Simulation summary

Within GGA-PBEsol, the potassium lanthanum titanium oxide KLaTi2O6 (Amm2) is found to have a unit cell dimension a of 7.803 angstrom, a lattice parameter b of 5.498 angstrom, a cell parameter along the c axis of 5.499 angstrom, a density of 5.206 g cm⁻³, an average distance from each atom to its closest neighbor of 2.081 angstrom and a d_min(K–first shell) of 2.737 angstrom.